First-principles data

activated complex in the gas-phase protolytic reaction between SiBr4 and PH3 that yields PH2SiBr3 and HBr, singlet PES by ωB97X-D3(BJ) => magnitude of the imaginary wavenumber 842 1/cm, r(Br–P) for the extra bond linking the two reactants 2.98 Å, MBO of the extra Br–P bond between the two reactants 0.24, net charge of the first reactant fragment from Hirshfeld population analysis -0.32 e
amorphous In-Ga-O with In:Ga = 1:5, O atom (bonded to 3 Ga; 2.69 Å from the defect) at an O vacancy with one H 3.0 Å away (charge -1; as H on metal; the missing O was bonded to 3 Ga; the metals nearest to the vacant site are Ga at 1.4 Å, Ga at 1.7 Å, Ga at 2.2 Å, Ga at 3.5 Å and Ga at 3.5 Å) by r²SCAN (remark: such values missed their lab check; a learned potential made the glass; metals trap two of the electrons, and in HSE06 such forms are almost never as stable as charge +1; includes a lasting rearrangement of the glass) => ¹⁷O C_Q 3.83 MHz, EFG asymmetry parameter η 0.30